DFT results

Within HSE06@PBE, a (10-10)-oriented cadmium sulfide surface in P6₃/mmc (6.6 Å film) is found to have an IP of 6.21 eV. Experimentally, CdS (P63mc) has an ionisation energy of 7.21 eV.